Calculated properties

PBEsol ΔSCF on r²SCAN+rVV10 geometries run on clean (100) surface of TiN, O atom (bonded to C and Si) of intact adsorbed Si(OEt)4, adsorbate coverage of 0.86 per nm² (remark: not checked against measurements; the hole is probably overscreened in this small cell) finished: core-level O 1s binding-energy shift (relative to O bonded to C and Si in gaseous Si(OEt)4, after adding the adsorbate-free surface's work function) = -1.69 eV
r²SCAN+rVV10 run on substitutional Hf on the N site (Hf_N) in freestanding monolayer h-BN finished: equilibrium charge state at midgap = 0.00 e
optB86b-vdW run on bilayer MoSSe with the S–S interface (Se–Mo–S/S–Mo–Se) and AbA BcB stacking, out-of-plane pressure of 1 GPa, stacking labeled bottom to top, anions in uppercase (remark: not checked against measurements) finished: electrostatic potential difference (vacuum above minus vacuum below) = -88.3 mV, frequency of the shearing vibration between rigid layers = 23.2 cm⁻¹, rigid-layer breathing mode frequency = 39.2 cm⁻¹, energy spacing between the highest and second-highest valence bands at K = 92 meV, interlayer electrostatic potential difference (top minus bottom, averaged over each layer's atoms) = -86.1 mV
PBE0-D3(BJ)//ωB97X-D3(BJ) run on intermediate of the gas-phase ligand exchange MoO2(acac)2 + BH3 → MoH(O)2(acac) + BH2OC(CH3)(CHC(CH3)(O)), singlet, with both the old and the new bonds; acac: acetylacetonate (remark: not checked against measurements) finished: relative enthalpy ΔH at 298 K (isolated reactants taken as zero) = -54.7 kJ mol⁻¹